HISS + transition-state theory with a kT/h prefactor run on an O vacancy near the interface of amorphous HfO2 on amorphous SiO2, 5.4 Å into the amorphous SiO2 from interface 1, total charge 0, reaction: Si-Si + H2 → Si-H + H-Si (remark: one path at one site in one model; not checked against measurements) finished: log10 of the ZPE-corrected forward rate constant in s⁻¹ at 125 °C = -32.7, log10 of the ZPE-corrected forward rate constant in s⁻¹ at 400 °C = -13.8
HSE06 + transition-state theory with a kT/h prefactor run on a Ge dangling bond (backed by three Ge) near the interface of GeO2 on Ge(001), 1.5 Å into the Ge from interface 2, total charge 0, reaction: Ge-H → bare Ge + H in a nearby bond (remark: one path at one site in one model; not checked against measurements) finished: log10 of the ZPE-corrected forward rate constant in s⁻¹ at 125 °C = -12.0, log10 of the ZPE-corrected forward rate constant in s⁻¹ at 400 °C = -1.6, decadic logarithm of the ZPVE-corrected rate constant of the reverse reaction in s⁻¹ at 125 °C = 5.3, decadic logarithm of the ZPVE-corrected rate constant of the reverse reaction in s⁻¹ at 400 °C = 8.6
HSE06 + transition-state theory with a kT/h prefactor run on regular Hf-O bond near the a-HfO2/a-In2O3 interface, 1.5 Å into the amorphous HfO2 from interface 2, total charge 0, reaction: Hf-O + H2O → Hf-OH + H-O (remark: one path at one site in one model; the bonds that change differ from those named; not checked against measurements) finished: log10 of the ZPE-corrected forward rate constant in s⁻¹ at 125 °C = 1.9, log10 of the ZPE-corrected forward rate constant in s⁻¹ at 400 °C = 6.6, decadic logarithm of the ZPVE-corrected rate constant of the reverse reaction in s⁻¹ at 125 °C = 9.2, decadic logarithm of the ZPVE-corrected rate constant of the reverse reaction in s⁻¹ at 400 °C = 10.9
r2SCAN+rVV10 + transition-state theory with a kT/h prefactor run on pristine In–O bond near the a-SiO2/a-InGaZnO4 interface (structural model 2), 0.2 Å into the amorphous SiO2 from interface 2, total charge 0, reaction: In-O + H2 → In-H + H-O (remark: one path at one site in one model; may include a change elsewhere in the stack; not checked against measurements) finished: log10 of the ZPE-corrected forward rate constant in s⁻¹ at 125 °C = -5.2, log10 of the ZPE-corrected forward rate constant in s⁻¹ at 400 °C = 2.5
r2SCAN + transition-state theory with a kT/h prefactor run on regular Ga-O bond near the a-Al2O3/a-InGaZnO4 interface, 1.1 Å into the amorphous InGaZnO4 from interface 2, total charge 0, reaction: Ga-O + H2 → Ga-H + H-O (remark: one path at one site in one model; may include a change elsewhere in the stack; the bonds that change differ from those named; not checked against measurements) finished: log10 of the ZPE-corrected forward rate constant in s⁻¹ at 125 °C = 6.1, log10 of the ZPE-corrected forward rate constant in s⁻¹ at 400 °C = 9.1
LC-ωPBE + transition-state theory with a kT/h prefactor run on N3≡Ga• dangling bond near the Al2O3/Al0.25Ga0.75N(0001) interface, 0.9 Å into the Al0.25Ga0.75N from interface 1, the Ga face, (0001), of Al0.25Ga0.75N against Al2O3, total charge 0, reaction: Ga• + HF → Ga-F + H (remark: one path at one site in one model; the released atom ends up bonded, not free; the reactants have a lower arrangement; not checked against measurements) finished: log10 of the ZPE-corrected forward rate constant in s⁻¹ at 125 °C = 5.7, log10 of the ZPE-corrected forward rate constant in s⁻¹ at 400 °C = 8.9
RPBE + transition-state theory with a kT/h prefactor run on Ge dangling bond backed by two Si and one Ge near the interface of SiO2 on relaxed Si0.5Ge0.5(001), 0.9 Å into the Si0.5Ge0.5 from interface 1, total charge 0, reaction: Ge• + HF → Ge-F + H (remark: one path at one site in one model; the released atom ends up bonded, not free; not checked against measurements) finished: log10 of the ZPE-corrected forward rate constant in s⁻¹ at 125 °C = 1.0, log10 of the ZPE-corrected forward rate constant in s⁻¹ at 400 °C = 6.1
r2SCAN+rVV10 + transition-state theory with a kT/h prefactor run on regular Si-O bond near the a-ZrO2/a-SiO2 interface, 1.4 Å into the amorphous SiO2 from interface 1, total charge 0, reaction: Si-O + H2 → Si-H + H-O (remark: one path at one site in one model; not checked against measurements) finished: log10 of the ZPE-corrected forward rate constant in s⁻¹ at 125 °C = -38.3, log10 of the ZPE-corrected forward rate constant in s⁻¹ at 400 °C = -17.1
r2SCAN + transition-state theory with a kT/h prefactor run on regular Al-O bond near the a-Al2O3/a-In3GaZn2O8 interface, 2.8 Å into the amorphous Al2O3 from interface 2, total charge 0, reaction: among the atoms of Al-O + HF, a step that breaks O-Al, Al-O, Al-O and O-H and forms Al-O, Al-O and O-H (remark: one path at one site in one model; a more direct path may be much lower; an end point may not be fully relaxed; more than one step, with one saddle converged; not checked against measurements) finished: log10 of the ZPE-corrected forward rate constant in s⁻¹ at 125 °C = 6.7, log10 of the ZPE-corrected forward rate constant in s⁻¹ at 400 °C = 9.5, decadic logarithm of the ZPVE-corrected rate constant of the reverse reaction in s⁻¹ at 125 °C = 1.6, decadic logarithm of the ZPVE-corrected rate constant of the reverse reaction in s⁻¹ at 400 °C = 6.5
r2SCAN+rVV10 + transition-state theory with a kT/h prefactor run on near-interface V_O for SiO2 on the polar c-plane faces of 4H-SiC, 3.5 Å into the amorphous SiO2 from interface 1, the Si face, (0001), of 4H-SiC against SiO2, total charge 0, reaction: Si-Si + H2 → Si-H + H-Si (remark: one path at one site in one model; not checked against measurements) finished: log10 of the ZPE-corrected forward rate constant in s⁻¹ at 125 °C = -8.9, log10 of the ZPE-corrected forward rate constant in s⁻¹ at 400 °C = 0.2, decadic logarithm of the ZPVE-corrected rate constant of the reverse reaction in s⁻¹ at 125 °C = -23.1, decadic logarithm of the ZPVE-corrected rate constant of the reverse reaction in s⁻¹ at 400 °C = -8.1
HSE06 + transition-state theory with a kT/h prefactor run on Si DB backed by three Si atoms near the Si(001)/Si2N2O interface, 1.0 Å into the Si from interface 2, total charge 0, reaction: Si-H + HF → Si-F + H2 (remark: one path at one site in one model; the bonds that change differ from those named; not checked against measurements) finished: log10 of the ZPE-corrected forward rate constant in s⁻¹ at 125 °C = -6.3, log10 of the ZPE-corrected forward rate constant in s⁻¹ at 400 °C = 1.8, decadic logarithm of the ZPVE-corrected rate constant of the reverse reaction in s⁻¹ at 125 °C = -13.3, decadic logarithm of the ZPVE-corrected rate constant of the reverse reaction in s⁻¹ at 400 °C = -2.4
HSE06 + transition-state theory with a kT/h prefactor run on V_O near the a-Al2O3/a-InGa3Zn2O8 interface, 0.3 Å into the amorphous InGa3Zn2O8 from interface 1, total charge +2, reaction: H in the O vacancy + H on a nearby anion → the vacancy + H2 (remark: one path at one site in one model; not checked against measurements) finished: log10 of the ZPE-corrected forward rate constant in s⁻¹ at 125 °C = -10.4, log10 of the ZPE-corrected forward rate constant in s⁻¹ at 400 °C = -0.7, decadic logarithm of the ZPVE-corrected rate constant of the reverse reaction in s⁻¹ at 125 °C = 5.3, decadic logarithm of the ZPVE-corrected rate constant of the reverse reaction in s⁻¹ at 400 °C = 8.6
r2SCAN+rVV10 + transition-state theory with a kT/h prefactor run on a regular Si-Si bond near the interface of Si4O5N2 on Si(001), 1.0 Å into the Si from interface 1, total charge 0, reaction: Si-Si + H2 → Si-H + H-Si (remark: one path at one site in one model; not checked against measurements) finished: log10 of the ZPE-corrected forward rate constant in s⁻¹ at 125 °C = -14.0, log10 of the ZPE-corrected forward rate constant in s⁻¹ at 400 °C = -2.8, decadic logarithm of the ZPVE-corrected rate constant of the reverse reaction in s⁻¹ at 125 °C = -6.8, decadic logarithm of the ZPVE-corrected rate constant of the reverse reaction in s⁻¹ at 400 °C = 1.5
HSE06 + transition-state theory with a kT/h prefactor run on regular O atom near the interface of amorphous SiO2 on β-Ga2O3(-201), 1.3 Å into the amorphous SiO2 from interface 2, total charge +1, reaction: among the atoms of O-H, a step that breaks Ga-O, Ga-O and O-H and forms O-H (remark: one path at one site in one model; a more direct path may be much lower; not checked against measurements) finished: log10 of the ZPE-corrected forward rate constant in s⁻¹ at 125 °C = 5.1, log10 of the ZPE-corrected forward rate constant in s⁻¹ at 400 °C = 8.5
r2SCAN + transition-state theory with a kT/h prefactor run on Si DB backed by three Si atoms near the Si(001)/HfSiO4 interface, 0.5 Å into the Si from interface 2, the lower (001) face of Si against HfSiO4, total charge +1, reaction: Si-H + H on an anion → bare Si + H2 (remark: one path at one site in one model; the H2 is bound to the site; the reactants have a lower arrangement; the same calculation in HSE06 missed its lab check) finished: log10 of the ZPE-corrected forward rate constant in s⁻¹ at 125 °C = 1.0, log10 of the ZPE-corrected forward rate constant in s⁻¹ at 400 °C = 6.1
RPBE + transition-state theory with a kT/h prefactor run on regular bond between two silicon atoms near the Si(001)/SiO2 interface, 0.2 Å into the amorphous SiO2 from interface 2, total charge 0, reaction: Si-Si + NH3 → Si-NH2 + H-Si (remark: one path at one site in one model; the bonds that change differ from those named; not checked against measurements) finished: log10 of the ZPE-corrected forward rate constant in s⁻¹ at 125 °C = -21.8, log10 of the ZPE-corrected forward rate constant in s⁻¹ at 400 °C = -7.4, decadic logarithm of the ZPVE-corrected rate constant of the reverse reaction in s⁻¹ at 125 °C = 5.0, decadic logarithm of the ZPVE-corrected rate constant of the reverse reaction in s⁻¹ at 400 °C = 8.5